a free-standing (011) film of 8 cation layers cut from polar orthorhombic (Pca21) ZrO2 (polar axis c, with 1 H2O taken up on each face and 1 × (H⁺ taken off on the positive face and H⁺ added on the negative face) per 38 Å² cell) was studied in r2SCAN+rVV10 (remark: not checked against measurements), where its E_surf (mean of both faces, relative to the crystal and free H2O at 0 K) equals 0.99 J/m^2, its relative energy ΔE taking the bulk m-phase (P21/c) and isolated H2O at 0 K as zero equals 326.3 meV per cation and its energy of the parent bulk crystal relative to the bulk monoclinic (P21/c) phase equals 34.8 meV per cation. Within r2SCAN+rVV10 on rescaled PBEsol geometries, the NiSi2 (021) surface (fluorite structure, unreconstructed, terrace ending in a whole Si-Ni-Si layer, vicinal to (111), second lowest-energy edge termination in PBEsol at midway chemical potentials, whose least coordinated atom is Ni with 4 neighbours, with 1 fewer Si atom per period than the crystal and its terraces would have) (remark: not checked against measurements) is found to have an E_surf (chemical potentials midway between the pure elements' limits) of 1.66 J/m^2. a freestanding (101)-oriented nonpolar Pbcn Hf0.5Zr0.5O2 thin film with a thickness of 7 cation layers (bare slab with cations ordered in alternating Hf and Zr planes, Miller indices for a 4.9 × 5.7 × 5.2 Å cell) was studied in one-shot HSE06 on r2SCAN+rVV10 orbitals and geometries (remark: not checked against measurements), where its E_surf (mean of both faces) equals 1.55 J/m^2, its energy measured from that of the bulk P21/c monoclinic structure equals 647.8 meV per cation and its energy of the parent bulk crystal relative to the bulk monoclinic (P21/c) phase equals 82.2 meV per cation. Within PBEsol, the Ir (221) surface (space group Fm-3m) (stepped surface with (111) terraces, unreconstructed) (remark: not checked against measurements) is found to have an E_surf of 3.05 J/m^2.